clean hexagonal La$_{2}$O$_{3}$(0001) surface, reaction La(HCOO)3* + 3 H* (on O) → La vacancy holding 3 H + La(HCOO)3(g) at a top La atom (originally bonded to 6 O), 1.20 nm² cell / rev-vdW-DF2//r2SCAN+rVV10 (remark: not checked against measurements) / desorption energy of the etching product 4.24 eV
SiMe3(NMe2) adsorbed on bare monoclinic HfO2(001), coverage 0.95 per nm², intact / r2SCAN+rVV10 (remark: the surface is metastable, as it has a lower form; a bond of the surface opens) / total Bader charge summed over the adsorbate atoms, net of nuclear charge 0.07 e / vacuum energy level shift on adsorption -1.17 eV
gas-phase dissociative ionization e⁻ + GeMe3(SMe) → GeMe2(SMe) + CH3⁺ + 2 e⁻ / ωB97M-V//ωB97X-D3(BJ) (remark: not checked against measurements) / E$_{th}$ (thermochemical, 0 K) 13.06 eV
splitting of Mo(OH)Cl$_{4}$* into co-products MoCl$_{4}$* and OH* on the (111) face of molybdenum / harmonic transition-state theory on r2SCAN+rVV10//rev-vdW-DF2 (remark: the same calculation in rev-vdW-DF2 missed its lab check on barriers; the path may rise further; only an estimate, as no saddle converged; further bonds break past the saddle) / log10 of the rate constant of the forward reaction in s⁻¹ at 200 °C 11.4 / log10 of the rate constant of the forward reaction in s⁻¹ at 300 °C 12.0 / log10 of the rate constant of the forward reaction in s⁻¹ at 400 °C 12.2 / log₁₀(k_−1/s⁻¹), reverse step, per site with θ = 1 for each reacting adsorbate, T = 300 °C 13.1
zinc-blende GaAs [F-43m], vacancy of As, charge +1, atom: As with 4 Ga at 2.40 to 2.49 Å, 4.0 Å from the defect / PBEsol ΔSCF on r2SCAN geometries (remark: such values missed their lab check; one k-point can split like atoms by about 0.3 eV) / As 3d BE shift vs. pristine crystal 0.32 eV
Si solute at the fcc Ir Σ7 (321)[$\bar{1}$11] STGB, substituting for Ir, 1.21 solute atoms per nm² / DFT-r2SCAN / minimum Si-Ir distance 2.41 angstrom / QTAIM (Bader) atomic charge of the Si solute 1.26 e / extra boundary-normal displacement of the grains compared with the clean boundary (positive = expansion) -0.03 angstrom
fluorinated monoclinic ZrO2(-111), with 18.0 F per nm², ligand transfer F* + SiCl2(CH3)2 → Cl* + SiFCl(CH3)2, which hands Cl to a top Zr atom (originally bonded to 5 F and 3 O), 1.33 nm² cell / HSE06-D3(BJ)//r2SCAN+rVV10 (remark: not checked against measurements; the starting site has a lower form; the surface is metastable, as it has a lower form) / adsorption energy E$_{ads}$ prior to reaction, with negative values for exothermic adsorption -0.73 eV / ΔE$_{rxn}$ (separated reactants → adsorbed products, before desorption) -0.58 eV / ΔE$_{rxn}$ (separated reactants → separated products, lowest-energy surface configuration found) -0.10 eV
chlorine-passivated Si(100)-2×1 surface with a single Cl on every dimer atom, Si atom (in SiH3; bonded to 3 H, and to Si of the surface) of reacted Si2H6 (split into ClH3Si (with Cl from the slab, with no bond to the surface) and SiH3 (on Si)), coverage 0.85 per nm² / r2SCAN on r2SCAN+rVV10 geometries (remark: other products may be lower) / Si Bader charge (ground state) 2.13 e / final-state partial charge on Si from Bader analysis, including the charge of the core hole 0.86 e / extra electrons in the adsorbate's Bader volumes with the core hole relative to the ground state (overestimate of charge transfer) 1.04